formula; space group; case; functional; remark; result; expt.
lithium sodium bismuth sulfide (LiNaBi₂S₄); P2/m; -; GGA-PBEsol; -; volume 22.2 Å³/atom; -
manganese gallium germanide (MnGaGe); P4/nmm; AFM stacking of FM (110) layers; r²SCAN; -; "density 6.725 g/cm³; mean distance to the nearest neighbour 2.519 Å"; -
rock-salt CoO; Fm-3m; -1.6% biaxial strain in the (110) plane; GGA-PBEsol; not the ground state; "density of states within about 0.2 eV of the Fermi level 1.900 states/eV per atom; mean Fermi velocity 1.418 10⁵ m/s; spin polarisation near the Fermi level -69.79 %; largest spin moment on one atom 2.382 μB; energy relative to the unstrained cell -1.566 meV/atom; mean in-plane stress, positive in tension 0.561 GPa"; unstrained CoO (NaCl type, Fm-3m): ordered moment 3.8 μB (for Co, extrapolated to 0 K)
alpha-quartz SiO2; P3221; -; r²SCAN; doubtful; hole mass (harmonic mean over directions) 3.263 m_e; -